First-principles data

orthorhombic Ca₂Pt₄Al₃ intermetallic [Cmce, No. 64], (010) face / r2SCAN meta-GGA / surface formation energy: 1.23 J/m2
Cu2HgSnSeS3 [Cm], (110) surface / r2SCAN meta-GGA / surface formation energy: 0.40 J/m2
monoclinic Hf₂Ni₇ intermetallic [C2/m, No. 12], (111̄) face, no spin / r2SCAN meta-GGA / surface formation energy: 2.50 J/m2
orthorhombic La₃Mg₄Rh₄ intermetallic [Immm, No. 71], (001) face / r2SCAN meta-GGA / surface formation energy: 0.96 J/m2
tetragonal ZrTa₃C₄ (zirconium tantalum carbide) [I4/mmm, No. 139], (001) face / r2SCAN meta-GGA / surface formation energy: 1.68 J/m2
rhombohedral Y₂Al₃Si (yttrium aluminum silicide) [R3̄m, No. 166], (022̄1) face / r2SCAN meta-GGA / surface formation energy: 1.32 J/m2
wurtzite-derived Mg₂SbN₃, (001) face / r2SCAN meta-GGA (remark: may be polar) / surface formation energy: 1.68 J/m2
Hg4TeS3 [Pmn21], (110) surface / r2SCAN+rVV10 / surface formation energy: 0.27 J/m2